compound  symmetry  system  functional  shortest distance between the two Al atoms [Å]
Nb₇AlB₆  P1̄  near pair  r²SCAN  2.298
InAlGa₆Sb₈  Pm  middle one of the dopant pairs  HSE  6.232
Zr₂AlFe₇Au₂  Pm  long dopant–dopant distance  r²SCAN  4.939
AlCo7Si8  P1  middle pair  r²SCAN  3.870